Simulation summary

* monoclinic Ga2O3, sodium on the gallium site (NaGa), at the 4i position with 6 O nearest neighbours at 1.99 Å on average: r²SCAN with HSE06 band edges + a polaron self-interaction correction zero-phonon line energy E_ZPL for capture of an electron by the defect with charge -1 2.30 eV, lattice relaxation energy for electron capture by the -1 charge state 1.07 eV, mean energy of the phonons coupled to electron capture by a center of charge -1 55 meV, lower limit on the Huang–Rhys factor for electron capture by a center of charge -1 19.4, classical nonradiative multiphonon (NMP) barrier for electron capture in charge state -1 0.35 eV, PL FWHM (300 K, electron capture, initial charge -1) 0.64 eV
* β-Si3N4 (space group P63/m), Br on N's site, on the 2c site with 3 Si neighbours at a mean 1.73 Å: r²SCAN with HSE06 band edges zero-phonon line (ZPL) for hole capture at q = 0 3.16 eV, structural relaxation energy after a defect of charge 0 captures a hole 1.06 eV, avg. phonon energy (h⁺ capture at q = 0) 74 meV, lower bound on the electron–phonon coupling strength (Huang–Rhys S) for hole capture at defect charge 0 14.3, classical activation barrier to radiationless hole capture at a centre of charge 0 1.04 eV, emission FWHM at 300 K for hole capture in charge state 0 0.70 eV